Calculated properties

Calculations on In substituting for Hg in CsLiHgSe2 [Cmme] (1 in 6) with PET-OMat-S (machine-learned potential) yield a substitution energy of 0.08 eV.